First-principles data

| compound | space group | system | theory | remark | result |
|---|---|---|---|---|---|
| Ni3Cd3S4 | Pm | - | PBEsol | - | volume 19.2 Å³ per atom |
| MgGeO3 | R32 | - | PBE | doubtful | hole mass (harmonic mean over directions) 2.506 m_e |
| GeSiO4 | P2_1 | [001]–[010] shear strain: +1.5% | PBE | - | energy relative to the unstrained cell 0.583 meV/atom; shear stress 0.797 GPa |
| ScLiF4 | R-3m | - | mBJ | - | calculated smallest direct gap 6.806 eV |